[MACE-MPA-0 (machine-learned potential)] Ba2SeS (P4/mmm): highest zone-centre vibration of the computed cell = 169.3 cm⁻¹
[DFT-PBEsol] LiCuIn2Te4 (#82): highest zone-centre vibration of the computed cell = 349.8 cm⁻¹, energy of mixing from CuInTe2 and LiInTe2 in the I-42d structure = 5.037 meV/atom